First-principles data

| crystal | space group | experiment | method | remark | result |
|---|---|---|---|---|---|
| BiHgO3 | R3 | - | DFT-HSE06 | - | calculated lowest direct bandgap 2.08 eV |
| Zn3TeSe2 | Cc | - | HSEsol | - | calculated lowest direct bandgap 2.17 eV; calculated band gap with SOC 1.98 eV; crystal density 5.53 g/cm³; signed distance to the hull of all other phases (positive above) 14 meV per atom |
| monoclinic RbTaO3 | C2/m | - | DFT-HSE06 | - | calculated lowest direct bandgap 5.25 eV |
| Na3WO3F3 | R3 | - | DFT-HSE06 | - | calculated lowest direct bandgap 6.45 eV; crystal density 4.40 g/cm³; signed distance to the hull of all other phases (positive above) -20 meV per atom |
| AlSe | P63/mmc | - | DFT-HSE06 | - | calculated lowest direct bandgap 2.88 eV |
| HfGe2O6 | C2/c | - | DFT-HSE06 | - | calculated lowest direct bandgap 5.96 eV |
| Sr2Si5N8 | Cc | Sr2Si5N8 (Pmn21): optical gap = 4.4 eV (approximate, reflection spectrum) | DFT-HSE06 | - | calculated lowest direct bandgap 4.86 eV |
| NaSmMo2O8 | I-4 | - | DFT-HSE06 | 4f levels left out | calculated lowest direct bandgap 4.96 eV; calculated band gap with SOC 4.91 eV |
| LaYO2(O2) | Cm | - | DFT-HSE06 | - | calculated lowest direct bandgap 5.55 eV; crystal density 5.75 g/cm³; signed distance to the hull of all other phases (positive above) 43 meV per atom |
| Zn2Te3O8 | C2/c | - | DFT-HSE06 | - | calculated lowest direct bandgap 4.83 eV; crystal density 5.41 g/cm³; signed distance to the hull of all other phases (positive above) -11 meV per atom |
| InAs | - | band gap = 0.36 eV (300 K) | DFT-HSE06 | - | calculated lowest direct bandgap 0.43 eV |
| Cu2ZnSiSeS3 | Cm | - | DFT-HSE06 | - | calculated lowest direct bandgap 2.26 eV; crystal density 4.32 g/cm³; signed distance to the hull of all other phases (positive above) 12 meV per atom |